Computed values

Within r2SCAN+rVV10//rev-vdW-DF2, the reaction Si(CH3)3(N(C(CH3)(NCH(CH3)2))(CH(CH3)2))* → iPr-amd* + Si(CH3)3* on Cu(111) (iPr-amd: N,N'-diisopropylacetamidinate) (remark: not checked against measurements) is found to have a reaction energy (each species adsorbed separately) of -0.55 eV. the dissociation of adsorbed Al(C2H5)I2 into adsorbed AlI2 and C2H5 on the Al-terminated Al3Ta(110) surface was studied in harmonic transition-state theory on r2SCAN+rVV10//rev-vdW-DF2 (remark: the same calculation in rev-vdW-DF2 missed its lab check on barriers), where its log10 of the forward rate constant in s⁻¹ (200 °C) equals 5.3, its log10 of the forward rate constant in s⁻¹ (300 °C) equals 6.6, its log10 of the forward rate constant in s⁻¹ (400 °C) equals 7.5, its log10 of the backward rate constant in s⁻¹ (300 °C, per site at unit coverages) equals 10.4 and its log10 of the reaction probability per collision from the gas (300 °C) equals 0.0. A Hf atom (in C5H5Hf; bonded to 5 C, and to 3 O of the surface) of the adsorbed product of the step O-H* + (O)2Hf(C5H5)(NMe2)* → (O)3Hf(C5H5)* + HNMe2 (earlier: HfCp(NMe2)3 binds at O-H and loses NMe2 as HNMe2, then the grafted group loses NMe2 as HNMe2 to another O-H) on hydroxylated monoclinic HfO2(-111), with 2.3 terminal OH and 2.3 bridging OH per nm² (coverage 0.76 per nm²) was studied in r2SCAN+rVV10 (remark: the product may have lower forms), where its shortest bond length Hf-C equals 2.51 Å, its longest bond length Hf-C equals 2.56 Å, its shortest bond length Hf-O (to the surface) equals 1.89 Å, its longest bond length Hf-O (to the surface) equals 2.03 Å and its height above the adsorbate-free surface's top heavy atom equals 0.5 Å. gaseous SnMe3(Me-amd) (name: (N,N'-dimethylacetamidinato)trimethyltin) was studied in ωB97M-V//ωB97X-D3(BJ) (remark: not checked against measurements; the ion is at best metastable), where its adiabatic electron affinity (the anion is rearranged) equals -0.42 eV and its anion vertical detachment energy (the anion is rearranged) equals 1.56 eV. Within rev-vdW-DF2, the reaction Ir(cyclo[CCH2CH2CHCHCH2CH2CH])* → Ir* + cyclo[CCH2CH2CHCHCH2CH2CH]* on Ir(111) (remark: the barrier may be too low, as DFT didn't follow the whole path; a much lower path may exist; DFT didn't follow the whole path) is found to have a Ir-C distance in the transition state (breaking bond) of 2.68 Å, a magnitude of the transition state's imaginary frequency (rigid slab) of 52 cm-1, a net Bader charge on the adsorbate in the transition state of -0.16 e and a zero-point correction to the forward barrier of -0.10 eV. A Zn atom (bonded to 4 O at 1.92 to 2.09 Å) in a-InGaZnO4 model prepared by cooling at 270 K/ps (quenched sample no. 2, free of defects) was studied in r2SCAN with semicore states (remark: such values missed their lab check; a learned potential made the glass; the sign means little, as η is near 1), where its quadrupole coupling C_Q of ⁶⁷Zn equals -24.0 MHz. SiI2CH2CHCH2* on Si-terminated CoSi2(111) was studied in rev-vdW-DF2, where its shortest bond from adsorbate C to surface Co equals 2.08 Å, its shortest bond from adsorbate C to surface Si equals 2.17 Å, its shortest bond from adsorbate Si to surface Co equals 2.27 Å, its shortest bond from adsorbate Si to surface Si equals 2.77 Å, its longest C-C bond length within the adsorbate equals 1.52 Å and its C-Si bond length within the adsorbate equals 1.92 Å. Within r2SCAN ΔSCF on r2SCAN+rVV10 geometries, an In atom (in C2H6InO3; bonded to 2 C, and to O of the surface) of the adsorbed product of the step O-InMe2* + O3 → O-InMe(CH2-OOOH)* (earlier: InMe3 binds at O-H and loses Me as CH4) on (101)-oriented α-cristobalite SiO2 with a single-silanol surface concentration of 4.9 × 10¹⁴ cm⁻² (at a coverage of 0.61/nm²) (remark: its lab check passed, but had no case like this; its calibration, in a metal, may not carry over; the product may have lower forms) is found to have a core-level In 3d5/2 binding energy (from the vacuum level of the adsorbate-free surface, calibrated to one measured line) of 450.78 eV. Within ωB97M-V//ωB97X-D3(BJ), gaseous NHtBu (name: tert-butylaminyl radical) (remark: spin-contaminated) is found to have a change in the cation's energy on relaxing from the neutral's geometry (the cation is rearranged) of -4.95 eV. A phosphorus dopant on a zirconium site in zircon (ZrSiO4) was studied in r2SCAN with HSE06 band edges (remark: a charge may not be stable; the carriers may be the host's own; a further charge may be stable; this method missed its lab check), where its lowest stable charge equals -3 e. A nitrogen dopant on an oxygen site in baddeleyite (zirconium oxide) (charge 0, spin 1/2, on the O site with 3 Zr at a mean 2.09 Å, about C1 symmetry, nucleus: Zr with 6 O at 2.05 to 2.27 Å and 1 N at 2.12 Å, 2.12 Å from the atom with the most spin) was studied in DD-PBE0 on HSE06 geometries (remark: this charge is never the stable one; the isotropic part is numerically unsure by about 3 MHz; the isotropic part lacks core polarization), where its isotropic ⁹¹Zr hyperfine coupling a equals 12.9 MHz. Within r2SCAN-D4//ωB97X-D3(BJ), the gas-phase dissociative electron attachment e⁻ + Mo(N2) → Mo⁻ + N2 (remark: not checked against measurements) is found to have a thermochemical threshold energy at 0 K of -0.31 eV. Within transition-state theory on HSE06-D3(BJ)//r2SCAN+rVV10, the reaction [C6H5N]H* + HfCl4 → [C6H5N]HfCl3* + HCl at a full inhibitor layer of aniline (bound by aniline + OH* → C6H6N* + H2O; 3.9 per nm²) on amorphous Ta2O5 with 4.7 OH/nm² (10 Pa gas pressure, 1.27 nm² cell) (remark: not checked against measurements; one patch of a glass that a learned potential made; the slab has a lower form; with estimated vibrations) is found to have a log10 of the net rate per site in s⁻¹, ignoring competing reactions (150 °C) of -15.4, a log10 of the net rate per site in s⁻¹, ignoring competing reactions (250 °C) of -12.6 and a log10 of the net rate per site in s⁻¹, ignoring competing reactions (350 °C) of -10.6. Within DD-RSH-CAM, a gallium dopant on a titanium site in rutile (titanium(IV) oxide) (remark: this method missed its lab check) is found to have a highest stable charge of 1 e and a lowest stable charge of -1 e. a free-standing (100) film of 5 cation layers cut from monoclinic (P21/c) Hf0.5Zr0.5O2 (Hf and Zr in alternate planes, bare) was studied in r2SCAN+rVV10 (remark: not checked against measurements), where its mean bond length of O bound to 2 cations (at the face with the lower vacuum level) equals 2.04 Å, its mean Bader charge of O bound to 2 cations (at the face with the lower vacuum level) equals -1.27 e, its mean bond length of O bound to 3 cations (at the face with the lower vacuum level) equals 2.08 Å and its mean Bader charge of O bound to 3 cations (at the face with the lower vacuum level) equals -1.30 e. Within r²SCAN, the Ru vacancy on Ru/Si-terminated Pnma Ru2Si(010) (ideal cut) (remark: not checked against measurements; may include the magnetism of the slab's underside; uses lower magnetic states in which it wasn't relaxed; this ideal face wouldn't be stable in equilibrium) is found to have an effective formation energy (against the bulk, stoichiometric crystal at 300 °C) of 0.76 eV.